Q: What does HSE06 hybrid DFT give for O vacancy near the amorphous HfO2/amorphous In3GaZn2O8 interface (mixed Hf/In/Zn coordination (2/1/1), 0.4 Å inside a-HfO2 from interface 1) (remark: one site in one model; a metastable level; this method missed its lab check; includes rebonding)?
A: The Franck–Condon (vertical) transition level from charge +1 to 0, above E_v of a-In3GaZn2O8 is 2.64 eV, the reorganisation energy released in charge state 0 after vertical charge transition from +1 is 0.96 eV, the Franck–Condon (vertical) transition level from charge 0 to +1, above E_v of a-In3GaZn2O8 is 0.58 eV, the reorganisation energy released in charge state +1 after vertical charge transition from 0 is 1.10 eV and the ΔQ = (Σ m_i ΔR_i²)^½ between charge states +1 and 0 is 9.0 amu^½ Å.

Task: estimate the HSE06 hybrid DFT result for O vacancy near the amorphous Al2O3/amorphous In3GaZn2O8 interface (at a depth of 2.1 Å in amorphous Al2O3 from interface 2, 2-fold coordinated by Al) (remark: one site in one model; one charge is only metastable; not converged with the cell's size; a lower structure may be missing; this method missed its lab check; includes rebonding).
Answer: Franck–Condon (vertical) transition level from charge +1 to +2, above E_v of a-In3GaZn2O8 0.33 eV, reorganisation energy released in charge state +2 after vertical charge transition from +1 3.57 eV and ΔQ = (Σ m_i ΔR_i²)^½ between charge states +2 and +1 18.7 amu^½ Å